According to GGA-PBE, cubic Na3SbSe4 (#217) (under biaxial strain of +2.4% in the (001) plane, other dimensions fixed) has a lowest optical phonon at the zone centre (negative if imaginary) of 34.84 cm⁻¹. At the MACE-MPA-0 (machine-learned potential) level, AgHZnP2O7 (P-1) shows a lowest optical phonon at the zone centre (negative if imaginary) of 33.65 cm⁻¹. At the SCAN level, rutile HfO2 (remark: doubtful: it includes the strain energy of another functional's geometry) shows a formation energy of -3.89 eV/atom. Experiment gives HfO2 (monoclinic, P21/c) a formation enthalpy of -1144.7 kJ/mol (298 K). At the GGA-PBEsol level, TiNbV2N4 (#156) (-1.5% biaxial strain parallel to (0001)) shows a strain normal to the (0001) plane of 0.609 %. According to vdW-DF-cx, In4AlAsSb4 (#160) has a volume of 33.1 Å³/atom. At the r²SCAN level, Nb4AlN5 (#12) shows a lattice constant a of 10.32 Å, a lattice constant b of 3.059 Å, a lattice constant c of 7.488 Å, a density of 7.520 g/cm³, a mean distance to the nearest neighbour of 2.065 Å and a β of the conventional cell of 118.9 °. At the PET-OMAD-S (machine-learned potential) level, ordered Ga0.5Al0.5P (#156) (pressure: 8 GPa) shows a lowest optical phonon at the zone centre (negative if imaginary) of 53.59 cm⁻¹. At the PET-OMat-S (machine-learned potential) level, Si6GeSn5 (Cm) (remark: without LO-TO splitting) shows a highest zone-center phonon of 447 cm-1.